{"compound": "Ti2CrIr2CuGa2", "space_group": "No. 115", "method": "DFT-LDA", "net moment [μB per atom]": 0.1}
{"compound": "Bi6Se4S2Te3", "space_group": "No. 8", "method": "HSE06+D3", "lattice constant a [Å]": 7.262, "lattice constant b [Å]": 12.58, "lattice constant c [Å]": 10.27, "density [g/cm³]": 7.344, "mean distance to the nearest neighbour [Å]": 2.880, "β of the conventional cell [°]": 103.6}
{"compound": "Ag2SbInTe4", "space_group": "No. 5", "system": "same cell size and shape as Ag2SbGaTe4", "method": "DFT (r2SCAN)", "mean electron mass [electron masses]": 0.30}
{"compound": "LaCrCl2F4", "space_group": "I4/mmm", "system": "+1% biaxial strain in the (001) plane", "method": "SOGGA11", "net moment [μB per atom]": 0.4}
{"compound": "α-niobium(IV) oxide", "method": "DFT (r2SCAN)", "hole mass (harmonic mean over directions) [m_e]": 3.179}
{"compound": "In3Ga4P6As", "space_group": "No. 160", "method": "PET-OMAD-S (machine-learned potential)", "lowest optical phonon at the zone centre (negative if imaginary) [cm⁻¹]": 32.25}
{"compound": "W4CoRhAl6", "space_group": "P-3m1", "method": "DFT (r2SCAN)", "volume [Å³ per atom]": 14}
{"compound": "carbon diselenide", "space_group": "No. 205", "method": "DD-RSH-CAM", "calculated smallest direct gap [eV]": 4.929}
{"compound": "V2Rh3", "space_group": "I4/mmm", "method": "MACE-MPA-0 (machine-learned potential)", "lowest optical phonon at the zone centre (negative if imaginary) [cm⁻¹]": 73.53}
{"compound": "Fe7Si", "space_group": "No. 139", "method": "hybrid DFT (HSE06)", "remark": "doubtful: it includes the strain energy of another functional's geometry", "energy of formation [eV per atom]": 0.0}
{"compound": "Mn5Au7", "space_group": "No. 12", "method": "TM", "calculated band gap [eV]": 0.0}
{"compound": "Zr3TeS5", "space_group": "No. 157", "method": "HSE06+D3(BJ)", "calculated band gap [eV]": 1.3}